Simulation summary

At the r2SCAN level, orthorhombic Cu2Pt2RuTa in Imm2 shows an enthalpy of formation of -0.13 eV per atom. At the r2SCAN+rVV10+SOC level, orthorhombic Al2CoY(001) surface in Cmcm (slab thickness = 3.5 Å) (remark: doubtful: it includes the strain energy of another functional's geometry) shows a surface energy σ of 1.90 J m-2. At the PBEsol level, tetragonal B2Ta3(101) surface in P4/mbm (slab thickness = 4.3 Å) shows a workfunction of 3.95 eV. At the r2SCAN+D3(BJ) level, I substituting for Te in Sb2Se2Te in R-3m (1 in 7) shows a substitution energy of 0.02 eV. According to PBEsol, monoclinic N5Nb2V2 in Cm has a calculated E_gap of 0.00 eV. At the vdW-DF level, rhombohedral ordered ZnSe0.6Te0.4(11-20) surface in R3m (slab thickness = 6.2 Å) shows an electron affinity of 3.34 eV. At the LDA level, Al_Zn in monoclinic CaRb2S4Zn2 in C2/m (1 in every 8 substituted) shows a calculated largest energy gap near the Fermi level of 2.087 eV and a calculated HOMO-LUMO energy gap ΔEHL of 0.000 eV. According to PBEsol, trigonal Po3Ra2Sr(10-10) surface in P-3m1 (slab thickness = 17.4 Å) has a mean NN distance of 3.436 Å, a slab thickness between the outermost nuclei of 16.89 Å and a closest atom–atom distance of 3.278 Å. At the PBEsol level, trigonal Al2Cs2O7Sb2(10-10) surface in P-3m1 (slab thickness = 9.9 Å) shows an IP of 3.79 eV. According to r2SCAN+D4+SOC, neutral V_S in monoclinic SSe2 in P21 (S-rich case, periodic cell with 48 atoms) (remark: doubtful: it includes the strain energy of another functional's geometry) has an E_f of 1.19 eV. According to DSH, cubic CoH6Rb3 in Fm-3m has a calculated largest energy gap near the Fermi level of 6.847 eV and a calculated HOMO-LUMO energy gap ΔEHL of 6.847 eV. According to HSE12, monoclinic MnSn2Te4 in C2/m has a calculated E_gap of 0.00 eV.